Co11Pd3 (P3m1) by HSE06 → electronic DOS in a window of about ±0.4 eV centered on the Fermi energy 0.278 states/eV per atom, degree of spin polarisation around E_F -21.02 %, largest local spin magnetic moment μ_spin 2.344 μ_B
SrPd2InSi (P4/nmm) by PBEsol → electronic DOS in a window of about ±0.4 eV centered on the Fermi energy 0.534 states/eV per atom